Computed values

With PBE0-D3(BJ)//ωB97X-D3(BJ), we obtain for the dissociation of gaseous AlH(CF$_3$) into AlH and CF$_3$ (remark: not checked against measurements) a 0 K bond dissociation energy of 1.89 eV.
With ωB97M-V//ωB97X-D3(BJ), we obtain for the gas-phase dissociation Hf(MeCp)2Me → Hf(MeCp)Me + MeCp (remark: not checked against measurements; spin-contaminated) a 0 K bond dissociation energy of 4.68 eV.
Calculations on the Te(NH$_2$) + Br channel of gas-phase TeBr(NH$_2$) dissociation with r2SCAN-D4//ωB97X-D3(BJ) (remark: not checked against measurements) yield a 0 K bond dissociation energy of 2.33 eV.
With ωB97M-V//ωB97X-D3(BJ), we obtain for the gas-phase dissociation Ir(MeCp)(cod) → Ir(MeCp) + cod (cod: 1,5-cyclooctadiene) (remark: not checked against measurements) a 0 K bond dissociation energy of 5.22 eV.